DFT results

When a neutral In vacancy in CaIn2Bi [P4/mmm] (32-atom cell) is calculated with GGA-PBEsol, the DOS near EF (about ±0.4 eV) is 0.453 states/eV per atom. We ran optPBE-vdW on Sn4CuTi [P4/mcc, #124] and found that its DOS near EF (about ±0.4 eV) is 0.635 states/eV per atom.